Computed values

| compound | case | functional | remark | quadrupole coupling C_Q of ¹⁷O [MHz] | field-gradient asymmetry η |
|---|---|---|---|---|---|
| low-density amorphous structure of InGaZnO4 at 5.24 grams per cubic centimetre | O atom (bonded to 1 Ga and 2 Zn at 1.84 to 2.01 Å), no defects, quench #2 | DFT (r2SCAN) | such values missed their lab check; a learned potential made the glass | 3.85 | 0.50 |